DFT results

## SnSi4 (Cm)
r²SCAN results
lattice constant a: 6.925 Å
lattice constant b: 20.08 Å
lattice constant c: 4.001 Å

## tetragonal MgTiCu4In2 (P4/mmm, no. 123), Hf_Ti center, site fraction 1/4
TM results
density of states within about 0.4 eV of the Fermi level: 0.345 states/eV per atom

## Au4InBi (Cmcm), Pb substituting for In, 12.5% Pb
r²SCAN results
lattice constant a: 3.887 Å
lattice constant b: 18.87 Å
lattice constant c: 6.958 Å
mean distance from the doped site to its 6 nearest neighbours: 2.990 Å
change in volume per atom: 0.561 %

## tetragonal TaW4Ir5 (P4/mmm, no. 123), (110) surface plane, 5.9 Å thick layer
HSE06 results
remark: doubtful: it includes the strain energy of another functional's geometry
surface energy: 3.83 J/m2

## hexagonal Bi (P6_3/mmc, no. 194)
PBEsol+D3(BJ) results
computed band gap: 0.00 eV
observed: Bi (phase not stated): band gap 0.8 eV (monolayer, planar honeycomb bonded to SiC(0001), topologically nontrivial gap)

## rhombohedral IrCo (R-3m, no. 166), (10-11) surface plane, 6.8 Å thick layer
HSE06 results
remark: doubtful: the cells may be in different spin or electronic states, so their differences needn't come from the stated change
density of states within about 0.2 eV of the Fermi level: 0.431 states/eV per atom
spin polarisation near the Fermi level: -0.93 %
largest spin moment on one atom: 2.239 μB

## orthorhombic Sr2CuO3 (Immm, no. 71), Hf_Cu center, site fraction 1/5
AM05 results
density of states within about 0.4 eV of the Fermi level: 0.243 states/eV per atom

## Hf4S3Se5 (Pm), Bi substituting for Se (site 2 of 5), 1 in 10
LDA results
remark: doubtful
net spin moment of the cell: 0.000 μB
largest spin moment on one atom: 0.000 μB